Calculated properties

F5InZr in C2/c by r2SCAN → average QTAIM atomic volume of In 31.0 Å3, average QTAIM atomic volume of Zr 10.0 Å3, average QTAIM atomic volume of F 17.3 Å3
Al2MoO10Te2 in Pnma by r2SCAN → average QTAIM atomic volume of Al 3.2 Å3, average QTAIM atomic volume of Mo 9.3 Å3, average QTAIM atomic volume of Te 18.2 Å3, average QTAIM atomic volume of O 14.0 Å3
O11Ti6 in P-1 by r²SCAN+U → average QTAIM atomic volume of Ti 7.4 Å3, average QTAIM atomic volume of O 13.8 Å3
PdTe3Zr in P2_1/m by r²SCAN+rVV10 → average QTAIM atomic volume of Pd 19.7 Å3, average QTAIM atomic volume of Zr 14.8 Å3, average QTAIM atomic volume of Te 34.2 Å3
BaAuP in Cmcm by r²SCAN+rVV10 → average QTAIM atomic volume of Ba 26.5 Å3, average QTAIM atomic volume of Au 27.7 Å3, average QTAIM atomic volume of P 27.6 Å3
IrK3O6Pb in R-3c by r2SCAN → average QTAIM atomic volume of K 19.1 Å3, average QTAIM atomic volume of Pb 19.4 Å3, average QTAIM atomic volume of Ir 10.9 Å3, average QTAIM atomic volume of O 15.3 Å3
CeClHI in P-3m1 by r²SCAN+rVV10 → average QTAIM atomic volume of Ce 19.6 Å3, average QTAIM atomic volume of H 8.4 Å3, average QTAIM atomic volume of I 42.3 Å3, average QTAIM atomic volume of Cl 31.0 Å3
Co6Ge6Yb in P6/mmm by r2SCAN → average QTAIM atomic volume of Yb 13.6 Å3, average QTAIM atomic volume of Co 11.6 Å3, average QTAIM atomic volume of Ge 15.2 Å3
Fe5Ni in Cmmm by r2SCAN → average QTAIM atomic volume of Fe 11.5 Å3, average QTAIM atomic volume of Ni 12.4 Å3
Ba3GaSe4Cl in Pnma by r²SCAN+rVV10 → average QTAIM atomic volume of Ba 27.6 Å3, average QTAIM atomic volume of Ga 13.0 Å3, average QTAIM atomic volume of Se 36.0 Å3, average QTAIM atomic volume of Cl 33.6 Å3
Na2MnZr2Te6 in C2/m by r²SCAN+rVV10 → average QTAIM atomic volume of Na 9.9 Å3, average QTAIM atomic volume of Mn 13.9 Å3, average QTAIM atomic volume of Zr 15.1 Å3, average QTAIM atomic volume of Te 44.4 Å3
Cl9Cu2K3 in P-3m1 by r2SCAN → average QTAIM atomic volume of K 21.0 Å3, average QTAIM atomic volume of Cu 9.5 Å3, average QTAIM atomic volume of Cl 28.2 Å3
B2Ti2Zn in Cmmm by r2SCAN → average QTAIM atomic volume of Ti 9.5 Å3, average QTAIM atomic volume of Zn 16.6 Å3, average QTAIM atomic volume of B 10.0 Å3
Fe2IrV in P4/mmm by r2SCAN → average QTAIM atomic volume of V 9.5 Å3, average QTAIM atomic volume of Fe 11.3 Å3, average QTAIM atomic volume of Ir 19.1 Å3
Al8MoSc3 in R3m by r2SCAN → average QTAIM atomic volume of Sc 12.2 Å3, average QTAIM atomic volume of Mo 23.0 Å3, average QTAIM atomic volume of Al 18.0 Å3
Mg6S8Zr in Fm-3m by r2SCAN → average QTAIM atomic volume of Mg 5.7 Å3, average QTAIM atomic volume of Zr 11.9 Å3, average QTAIM atomic volume of S 29.8 Å3
MgNiY3 in P2_1/m by r2SCAN → average QTAIM atomic volume of Y 24.8 Å3, average QTAIM atomic volume of Mg 34.1 Å3, average QTAIM atomic volume of Ni 25.5 Å3
BaCaSi2Zn2 in P-3m1 by r2SCAN → average QTAIM atomic volume of Ba 28.2 Å3, average QTAIM atomic volume of Ca 14.2 Å3, average QTAIM atomic volume of Zn 20.3 Å3, average QTAIM atomic volume of Si 29.8 Å3
CuLaMg in C2/m by r2SCAN → average QTAIM atomic volume of La 28.0 Å3, average QTAIM atomic volume of Mg 18.4 Å3, average QTAIM atomic volume of Cu 27.4 Å3
In4LaRu in Pmma by r2SCAN → average QTAIM atomic volume of La 24.5 Å3, average QTAIM atomic volume of Ru 21.6 Å3, average QTAIM atomic volume of In 23.8 Å3
CoCu in R-3m by r2SCAN → average QTAIM atomic volume of Co 10.9 Å3, average QTAIM atomic volume of Cu 11.2 Å3
Y2Zn3 in Cmcm by r2SCAN → average QTAIM atomic volume of Y 17.9 Å3, average QTAIM atomic volume of Zn 23.8 Å3
AlMg3Ni4 in P4/mmm by r2SCAN → average QTAIM atomic volume of Mg 5.4 Å3, average QTAIM atomic volume of Ni 20.9 Å3, average QTAIM atomic volume of Al 6.0 Å3
Gd2S3-type scandium sesquioxide by r2SCAN → average QTAIM atomic volume of Sc 8.2 Å3, average QTAIM atomic volume of O 11.7 Å3
In2Mg7Pd2 in Immm by r2SCAN → average QTAIM atomic volume of Mg 7.9 Å3, average QTAIM atomic volume of Pd 43.1 Å3, average QTAIM atomic volume of In 39.8 Å3
TaC2H6SeCl5 in Cmc2_1 by r²SCAN+rVV10 → average QTAIM atomic volume of Ta 11.2 Å3, average QTAIM atomic volume of C 11.4 Å3, average QTAIM atomic volume of H 6.3 Å3, average QTAIM atomic volume of Se 27.5 Å3, average QTAIM atomic volume of Cl 30.7 Å3
AsLiMoO6 in Pna2_1 by r2SCAN → average QTAIM atomic volume of Li 2.9 Å3, average QTAIM atomic volume of Mo 9.0 Å3, average QTAIM atomic volume of As 7.7 Å3, average QTAIM atomic volume of O 13.9 Å3
Hf2PdRu in Fm-3m by r2SCAN → average QTAIM atomic volume of Hf 13.6 Å3, average QTAIM atomic volume of Ru 22.7 Å3, average QTAIM atomic volume of Pd 20.1 Å3
Am2Cs2O7Ra in I4/mmm by r2SCAN → average QTAIM atomic volume of Cs 34.1 Å3, average QTAIM atomic volume of Ra 25.6 Å3, average QTAIM atomic volume of Am 14.5 Å3, average QTAIM atomic volume of O 14.7 Å3
AuP2 in Cmmm by r2SCAN → average QTAIM atomic volume of Au 22.3 Å3, average QTAIM atomic volume of P 17.5 Å3
WMoCr2 in Fm-3m by r2SCAN → average QTAIM atomic volume of W 17.3 Å3, average QTAIM atomic volume of Mo 15.3 Å3, average QTAIM atomic volume of Cr 11.0 Å3
Zr6GaBi2 in P-62m by r2SCAN → average QTAIM atomic volume of Zr 19.2 Å3, average QTAIM atomic volume of Ga 23.7 Å3, average QTAIM atomic volume of Bi 33.4 Å3